Crystal  Symmetry  Functional  Shear modulus G [GPa]  Young modulus [GPa]
CsI₄  P2₁/c, #14  r²SCAN+rVV10  5  14
Ti₈Ga₇InF₄₈  P-1, #2  r²SCAN+U  29  65
Y₃Ca₂Te₆  C2/m, #12  r²SCAN+rVV10  27  67
InSe (indium monoselenide)  Pnnm, #58  r²SCAN  18  43
UPr₅N₆  C2/m, #12  r²SCAN+rVV10  94  234
Y5Nb2O12  C2/m  r²SCAN  73  189
MoB₃ (molybdenum triboride)  R-3m, #166  r²SCAN  234  550
YCu4Ag  F-43m  r²SCAN  42  112
LaIrIn4  Pmma  r²SCAN  40  104
Ti₂ZrO₆  P1, #1  r²SCAN  68  180
Ni₂Mo₄C  Fd-3m, #227  r²SCAN  134  348
MoGd₃O₇  P2₁2₁2₁, #19  r²SCAN+U  69  175
CsSCN (cesium thiocyanate)  Pnma, #62  r²SCAN  5  13
ScHf5N5  C2/m  r²SCAN+rVV10  146  366
Sn₅Rh₃La₂  Ibam, #72  r²SCAN+rVV10  40  106
InBa₃N  Pm-3m, #221  r²SCAN  13  34
NiSe (nickel selenide)  R-3m, #166  r²SCAN+rVV10  20  54
Ga₂CuNb  P4/mmm, #123  r²SCAN+rVV10  88  223
HgY₇S₅  Cmcm, #63  r²SCAN+rVV10  45  115
SrYIn  P63/mmc  r²SCAN  28  67
LuMg4Ga2  Cmmm  r²SCAN  31  78
Ga₉Pd₂Lu₃  Immm, #71  GGA-PBEsol  54  137
AlRu2O6  P42/mnm  r²SCAN  117  305
Pb₂Rh₃La  P6/mmm, #191  r²SCAN  60  154